DFT results

Formula, Space group, System, Functional, Remark, Result
amorphous phase of In-Ga-Zn-O with 1:3:6 cation stoichiometry, -, "O atom (bonded to 1 In, 1 Ga and 1 Zn at 1.83 to 2.12 Å), quenched structure 2, no defects", r²SCAN, such values missed their lab check; a learned potential made the glass, C_Q(¹⁷O) 4.06 MHz; ηQ 0.63
SiO₂/Si₀.₇₅Ge₀.₂₅(001) strained to Si, -, "Si atom (bonded to 2 Si at 2.34 to 2.35 Å and 1 Ge at 2.39 Å; 0.0 Å from the defect's centre; 0.7 Å into the Si0.75Ge0.25 from the interface) at a Si dangling bond (backed by two Si and one Ge, a model of the Pb1 centre) (charge -1; 0.7 Å into the Si0.75Ge0.25 from the interface) in a stack", r2SCAN ΔSCF on HSE06 geometries, atoms' shifts narrowly missed their lab check; one small model of the interface; the alloy is an ordered stand-in; the frozen core made Si's shifts 12% too large in test molecules, Si 2p binding energy shift referenced to the average in the interior of defect-free Si₀.₇₅Ge₀.₂₅ -1.58 eV
am-Ga₂O₃, -, "O atom (bonded to 4 Ga; 1.89 Å from the defect) at interstitial H (charge +1; as a hydroxyl; nearest metals Ga at 2.3 Å, Ga at 2.4 Å, Ga at 2.5 Å, Ga at 2.7 Å and Ga at 3.1 Å)", HSE06 on r2SCAN geometries, such values missed their lab check; a learned potential made the glass, C_Q(¹⁷O) 2.86 MHz
clean (111) surface of copper, -, "reaction RuCp2 → C10H9Ru* + H* (by C-H scission; RuCp2 = bis(cyclopentadienyl)ruthenium) at a full inhibitor layer of acetic acid (bound by AcOH → C2H3O2* + ½ H2; 6.7 per nm²), less one molecule per cell,, 1.48 nm² surface unit cell", rev-vdW-DF2//r2SCAN+rVV10, "not checked against measurements; the inhibitors move aside, over an unknown barrier", adsorbed-product state energy with respect to the isolated reactants 1.98 eV
pristine TiN(100), -, "MoCl5 adsorbed on a full inhibitor layer of butylphosphonic acid (bound by BuPO3H2 → PC4H10O3* + ½ H2; 5.6 per nm²), less one molecule per cell,, lateral cell area 1.78 nm², under 10 Pa of gas", transition-state theory on rev-vdW-DF2//r2SCAN+rVV10, "not checked against measurements; each molecule is taken to wait as the bound ion; the adsorbed precursor is ionized, so this holds only at about one per cell; with estimated vibrations", "base-10 logarithm of the equilibrium fractional coverage of the intact adsorbate at 400 °C, without reactions -4.4"
3C-SiC, F-43m, "hafnium at the carbon position (HfC), q = +2, Hf displaced from the lattice site on relaxation, similar to a vacancy–interstitial complex", HSE06, "from a small supercell, whose images affect the defect strongly", on-site force constant of Hf along the softest direction 28.2 eV/Å²; Hf self-force constant in the principal direction of intermediate stiffness 39.8 eV/Å²; Hf self-force constant along the stiffest principal axis 39.8 eV/Å²
gas-phase reaction Ge(NMe2)2(OiPr)2 → Ge(NMe2)2(OiPr) + OiPr, -, -, a collision-limit estimate on PBE0-D3(BJ), not checked against measurements, log₁₀ of the upper-bound high-pressure-limit rate coefficient in s⁻¹ at 200 °C -19.4; log₁₀ of the upper-bound high-pressure-limit rate coefficient in s⁻¹ at 300 °C -12.3; log₁₀ of the upper-bound high-pressure-limit rate coefficient in s⁻¹ at 400 °C -7.3
HfO₂ on the In-terminated InAs(001) surface, -, As atom (bonded to 4 In at 2.61 to 2.89 Å; 1.9 Å into the InAs from the interface) in a stack, HSE06 ΔSCF, atoms' shifts narrowly missed their lab check; one small model of the interface, As 3d core-level shift with respect to the mean binding energy in the InAs interior -0.14 eV
oxidation of the Si-H bond in the SiGe cluster model Si(GeH₃)₂F-H by aqueous peracetic acid, -, "stepwise oxidative pathway, 1 M etchant, 3 added explicit waters", LC-ωPBE-D3(BJ)/SMD//B3LYP-D4, this method missed its lab check, ΔG‡ at 25 °C (maximum rise in G from the reactants or any prior minimum) 106.5 kJ mol⁻¹; log10 of the Eyring rate constant per bond (s⁻¹) at 25 °C and 1 M etchant -5.9
ScNi, Pm-3m, -, r²SCAN, not checked against measurements, "total Fermi surface area, summed over both spins 42.6 Å⁻²; Fermi velocity averaged over the Fermi surface 6.37 ×10⁵ m/s; g(EF), electronic density of states per atom at the Fermi level 0.651 states/(eV atom)"
interstitial hydrogen in amorphous gallium zinc oxide (Ga:Zn = 2:1), -, avg. over sites, r²SCAN, "a learned potential made the glass; not checked against measurements; leaves out levels buried in the valence band, so may be too shallow; some of its traps are shallow in r2SCAN, and may ionise in a larger cell", "filled Kohn-Sham defect level relative to the conduction band minimum (charge -1, as a hydroxyl beside two trapped electrons) -0.96 eV"
Ir, Fm-3m, [111] tensile deformation with full transverse and shear relaxation, r²SCAN, past the first instability in r2SCAN, ε_trans along [1-10] at ε_axial = +10% -1.5 %; ε_trans along [1-10] at ε_axial = +12.5% -1.8 %; ε_trans along [1-10] at ε_axial = +15% -2.2 %; ε_trans along [1-10] at ε_axial = +17.5% -2.5 %; ε_trans along [1-10] at ε_axial = +20% -2.8 %; ε_trans along [1-10] at ε_axial = +22.5% -3.1 %
F on O's site in amorphous In-Zn oxide (In:Zn = 1:2), -, "mean over 5 sites with 2 In + 1 Zn around the defect's anion, Fermi level at the conduction band minimum, against ½F2 and ½O2", HSE06, a learned potential made the glass; not checked against measurements; some sites trap no further electrons, E_f (q = +1) -1.22 eV
the gas-phase reaction ScCl2(OH) → ScCl2 + OH, -, -, a collision-limit estimate on PBE0-D3(BJ), not checked against measurements, log₁₀ of the upper-bound high-pressure-limit rate coefficient in s⁻¹ at 200 °C -40.0; log₁₀ of the upper-bound high-pressure-limit rate coefficient in s⁻¹ at 300 °C -30.0; log₁₀ of the upper-bound high-pressure-limit rate coefficient in s⁻¹ at 400 °C -23.0
the gas-phase dissociative electron attachment e⁻ + GaMeBr2 → GaBr2 + CH3⁻, -, -, B2GP-PLYP-D3(BJ)//ωB97X-D3(BJ), not checked against measurements, thermochemical reaction threshold ΔE(0 K) 3.11 eV
"SiO₂ (amorphous, F coverage 4.1 nm⁻²)", -, "etch step (*O)SiF3 + CH3F(g) → *OCH3 + SiF4(g) (CH3F breaking the last Si-O back bond; once the site has reacted with 1 HF), Si site, reactant r(Si-F) = 1.56, 1.57, 1.57 Å and r(Si-O) = 1.61 Å, rupture of the 1.61 Å bond, A_cell = 1.45 nm²", transition-state theory on rev-vdW-DF2//r2SCAN+rVV10, "r2SCAN+rVV10 missed its lab check on barriers; one patch of a glass that a learned potential made; one site of one small amorphous model; the surface is metastable, as it has a lower form", log10 of the forward rate per vacant site (s⁻¹) from the gas at a reactant partial pressure of 1 Torr and 25 °C -32.9; log10 of the forward rate per vacant site (s⁻¹) from the gas at a reactant partial pressure of 1 Torr and 250 °C -18.2; log10 of the forward rate per vacant site (s⁻¹) from the gas at a reactant partial pressure of 1 Torr and 600 °C -10.1; base-10 logarithm of the first-order rate constant in s⁻¹ for reaction of the adsorbed reactant at 25 °C -24.7
H-terminated Si(100)-(2×1) (one H per dimer atom) after addition of 0.8 HCl per nm², -, "recoil ejection of SiH2 from the surface, individual trajectory after a 6.438 eV surface-normal kick toward the vacuum on SiH₂ as a whole, linked to the slab by 2 Si–Si bonds, its Si located 1.78 Å below the uppermost atom, 1.18 nm² cell at 0 K", r2SCAN molecular dynamics, -, "Δz(SiH₂, t = 8.47 fs) 0.53 Å; Δz(SiH₂, t = 18.21 fs) 1.06 Å; Δz(SiH₂, t = 29.14 fs) 1.52 Å; Δz(SiH₂, t = 47.27 fs) 2.03 Å; Δz(SiH₂, t = 87.03 fs) 2.51 Å; Δz(SiH₂, t = 157.49 fs) 3.01 Å"
wurtzite GaN, P63mc, "Li on Ga's site, net spin 1 μB at charge -1 and 0 μB at charge -2", HSE06, such values missed their lab check, "structural relaxation energy of the q = -1 state from the atomic positions of the q = -2 state 0.56 eV; S (q = -1, from the q = -2 geometry) 13; effective phonon frequency ħΩ for charge state -1 in the -1/-2 configuration coordinate diagram 36 meV; structural relaxation energy of the q = -2 state from the atomic positions of the q = -1 state 0.80 eV; S (q = -2, from the q = -1 geometry) 16; effective phonon frequency ħΩ for charge state -2 in the -1/-2 configuration coordinate diagram 45 meV"
tetragonal (P42/nmc) ZrO2 with Al on 6.25% of the cation sites and compensating vacancies on 1.56% of the O sites, -, "clamped to the polar phase's (111) plane at -2% biaxial strain, in its own lowest orientation, one quasi-random Zr30Al2O63 cell", PBEsol, not checked against measurements, mean optical dielectric constant 5.39
"Y+P co-substituted HfO₂ with the tetragonal P42/nmc structure (cation-site fractions: 9.38% Y, 9.38% P)", -, "stress-free, Hf₂₆Y₃P₃O₆₄ SQS supercell, one configuration", PBEsol, "not checked against measurements; the tetragonal cell is distorted, and is tetragonal only on average; the cell is held, and may deform if free", mean optical dielectric constant 4.85
amorphous phase of InGaZnO₄ (3 K/ps quench), -, "O atom (bonded to 3 In and 1 Zn; 3.68 Å from the defect) at interstitial H (charge +1; as a hydroxyl; nearest metals In at 2.5 Å, In at 2.7 Å, In at 2.7 Å, Zn at 2.7 Å and Ga at 2.7 Å)", r²SCAN, such values missed their lab check; a learned potential made the glass, C_Q(¹⁷O) -2.58 MHz; ηQ 0.44
Te(OH)₂⁺ formation from gas-phase TeO(OH)₂ (e⁻ + TeO(OH)₂ → Te(OH)₂⁺ + O + 2e⁻), -, -, CCSD(T)//ωB97X-D3(BJ), not checked against measurements, thermochemical reaction threshold ΔE(0 K) 12.60 eV
the gas-phase dissociative electron attachment e⁻ + (CH2SiH3)2 → SiH3CHCH2SiH3 + H⁻, -, "parent molecule: 1,4-disilabutane", ωB97M-V//ωB97X-D3(BJ), not checked against measurements, thermochemical reaction threshold ΔE(0 K) 3.25 eV
a-SiCN:H with 39 at.% H (modeled as Si₃₆N₂₂C₂₈H₅₄), -, "reaction Si-C + H2S → Si-SH + H-C of one molecule with one Si-C bond, scissile bond of 1.92 Å chosen to give a low-energy transition structure, attacked Si center bearing 2 N and 2 C, departing C bearing 1 H and 3 Si, angled 93°, 102° and 146° from that bond", r2SCAN on r2SCAN+rVV10 geometries, not checked against measurements; the glass is a bond-switching model, energy of the unreacted molecule adjacent to the bond vs. the isolated molecule and guest-free glass -0.19 eV